According to DFT-r2SCAN, calcium carbonate (P321) has a highest LO frequency of the IR-active modes of 1560 cm^-1.
At the r2SCAN and r2SCAN+rVV10 level, SrTe2F10 (C2/c) shows a highest LO frequency of the IR-active modes of 634 cm^-1.
According to r2SCAN+U and HSE06, RbCoF3 (Pm-3m) has a highest LO frequency of the IR-active modes of 477 cm^-1.
According to r2SCAN+U, ZnNiF6 (R-3) has a highest LO frequency of the IR-active modes of 685 cm^-1.
According to DFT-r2SCAN, monoclinic nickel diphosphide has a highest LO frequency of the IR-active modes of 424 cm^-1.
At the DFT-r2SCAN level, AgLaP4O12 (P21/c) shows a highest LO frequency of the IR-active modes of 1317 cm^-1.
At the DFT-r2SCAN level, wurtz-stannite CdLi2GeO4 shows a highest LO frequency of the IR-active modes of 802 cm^-1.
At the DFT-r2SCAN level, silicon(IV) oxide (P21/c) shows a highest LO frequency of the IR-active modes of 1255 cm^-1.
According to DFT-r2SCAN, Na2Ti4O9 (C2/m) (remark: has imaginary modes) has a highest LO frequency of the IR-active modes of 976 cm^-1.
According to r2SCAN and r2SCAN+rVV10, PdRb2I2Br4 (I4/mmm) has a highest LO frequency of the IR-active modes of 263 cm^-1.
At the DFT-r2SCAN level, AlIrRuTi (F-43m) shows a highest LO frequency of the IR-active modes of 347 cm^-1.
At the DFT-r2SCAN level, PdHo2BaO5 (P4/mbm) shows a highest LO frequency of the IR-active modes of 713 cm^-1.
At the r2SCAN+U and HSE06 level, Mn3Sr4O10 (Cmce) shows a highest LO frequency of the IR-active modes of 848 cm^-1.
According to r2SCAN and r2SCAN+rVV10, SmRbTe2 (R-3m) has a highest LO frequency of the IR-active modes of 162 cm^-1.
According to r2SCAN and r2SCAN+rVV10, PbRb3Cl5 (Pnma) has a highest LO frequency of the IR-active modes of 225 cm^-1.
At the DFT-r2SCAN level, Zn2SiO4 (Pbca) shows a highest LO frequency of the IR-active modes of 1005 cm^-1.
According to DFT-r2SCAN, TaLa2LiO6 (P21/c) has a highest LO frequency of the IR-active modes of 658 cm^-1.
At the DFT-r2SCAN level, SrLa3MgAlO8 (Amm2) shows a highest LO frequency of the IR-active modes of 751 cm^-1.
At the DFT-r2SCAN level, AgAsO3 (R-3) shows a highest LO frequency of the IR-active modes of 737 cm^-1.
At the DFT-r2SCAN level, Ti2ZnBaO6 (C2/c) shows a highest LO frequency of the IR-active modes of 891 cm^-1.
According to DFT-r2SCAN, Ca2TaN3 (Cmc21) has a highest LO frequency of the IR-active modes of 854 cm^-1.
At the r2SCAN and r2SCAN+rVV10 level, TbTlS2 (R-3m) shows a highest LO frequency of the IR-active modes of 289 cm^-1.
At the DFT-r2SCAN level, AgSrP (P63/mmc) shows a highest LO frequency of the IR-active modes of 275 cm^-1.
According to DFT-r2SCAN, α-BaZn2As2 (Pnma) has a highest LO frequency of the IR-active modes of 229 cm^-1.